When Sc3TiSn2N2 (space group P3m1) (ε_biax = -1.6% in the (0001) plane) is calculated with DFT-PBEsol, the density of states within about 0.2 eV of the Fermi level is 0.374 states/eV per atom, the energy relative to the unstrained cell is 7.557 meV/atom and the mean in-plane stress, positive in tension is -4.905 GPa.

When Mn4Co2GaSi (space group P-4m2) is calculated with DFT-r2SCAN (remark: doubtful: the run may have ended in a false, metastable or unconverged electronic or spin state), the net magnetic moment is 1.63 μB per atom.

When LiCa2AgCl6 (space group R3) is calculated with DFT-PBEsol (remark: doubtful), the hole mass (harmonic mean over directions) is 3.498 m_e.

We ran DFT-HSE06 on L12 CrPd3 (space group Pm-3m) (+1.6% equibiaxial strain in (001), other strain components zero) and found that its computed band gap is 0.00 eV.